DFT results

[DFT-PBEsol] MgCdHgTe3 in Cm, (010) surface, 9.2 Å film: surface energy σ = 0.26 J m-2